{"compound": "Ta5Fe", "space_group": "P4/mmm", "system": "-1.2% biaxial strain in the (100) plane", "method": "PBEsol", "density of states within about 0.2 eV of the Fermi level [states/eV per atom]": 0.835, "spin polarisation near the Fermi level [%]": 5.03, "largest spin moment on one atom [μB]": 0.798, "energy relative to the unstrained cell [meV/atom]": 3.891, "mean in-plane stress, positive in tension [GPa]": -3.046}
{"compound": "NbAgNi4", "space_group": "F-43m", "method": "HSEsol", "remark": "without LO-TO splitting", "highest zone-center phonon frequency [cm-1]": 414}
{"compound": "CaMo2O4", "space_group": "I4_1/amd", "method": "HSE06", "lowest optical phonon at the zone centre (negative if imaginary) [cm⁻¹]": -123.3}
{"compound": "CrZnSn2O6", "space_group": "R3", "method": "PBEsol", "density [g/cm³]": 6.529, "mean distance to the nearest neighbour [Å]": 2.037, "lattice constant a [Å]": 5.335, "lattice constant c [Å]": 13.95, "mean distance from the Cr site to its 6 nearest neighbours [Å]": 2.027}
{"compound": "GaAl2P3", "space_group": "P3m1", "method": "HSE06+BSE", "refractive index at 589 nm with excitons": 3.261}
{"compound": "N3SO2F", "space_group": "Cc", "system": "at 1 GPa", "method": "HSE06+D3(BJ)", "volume [Å³/atom]": 13.4}
{"compound": "Hf4CoAl", "space_group": "I422", "method": "PBEsol", "bulk modulus [GPa]": 130}
{"compound": "BaZrO3", "space_group": "I4/mcm", "method": "G0W0+BSE", "refractive index at 589 nm with excitons": 2.225}
{"compound": "Ag5Sn", "space_group": "C2", "system": "-3% biaxial strain in the (100) plane, other dimensions held", "method": "HSE06", "calculated band gap [eV]": 0.00}
{"compound": "Co4NiPtGa6", "space_group": "I4/mmm", "system": "at 10 GPa", "method": "HISS", "volume [Å³/atom]": 11.4}
{"compound": "FeTaO4", "space_group": "I-4m2", "system": "-1.2% biaxial strain in the (001) plane", "lab value": "unstrained FeTaO4 (P42/mnm): ordered moment = 2.96 μB (for Fe, 77 K)", "method": "HSE06", "remark": "doubtful: the result may have an error that comes from the set-up or the analysis", "largest spin moment on one atom [μB]": 4.117}
{"compound": "ordered Ba0.5Sr1.5N2Cl", "space_group": "P1", "method": "HSE06", "energy of mixing from Sr2N2Cl and Ba2N2Cl in the C2/c structure [meV/atom]": 7.653}